Calculated properties

- C14 LuMg2 (space group P63/mmc), interstitial H: DFT-r2SCAN binding energy of one added H atom 0.53 eV, volume that one added H atom takes up 1.2 Å³, change of the cell's net moment with one H atom added 0.00 μB
- NH-bridged dimer Cl-Si(O)-NH-Si-Br (strain = +1%): VASP (PBE, half hole) Si 2p shift of the right atom 1.27 eV
- MoC on 1.2 nm HfO2 and 0.4 nm SiO2, cap plane with 2 Al, oxygen plane with 1 N: PBEsol interface lineup with HSE06 oxide band edges effective work function 4.57 eV
- La2TeS2 (space group Immm): r2SCAN+rVV10 density 4.36 g/cm³, energy above competing phases 105 meV/atom, cohesive energy 5.65 eV/atom